Simulation summary

[r2SCAN+U] MnNiMg2O4 (#123): max. atomic moment = 4.15 μB, Js = 0.00 T, FM stabilisation energy against the most favourable competing order = -91 meV per magnetic atom
[HSE06] Al2CaO4 (#62): computed Eg = 5.97 eV
[HSE06] Cu2MnGeSe4 (Pmn21): max. atomic moment = 4.41 μB, Js = 0.00 T
[vdW-DF3-opt2] SnPbS2 (#8): crystallographic density Dx = 6.44 g/cm3, energy above the lowest-energy combination of other phases = 18 meV/atom; vs observed: SnPbS2 (teallite, Pnma): density 6.36 g/cm³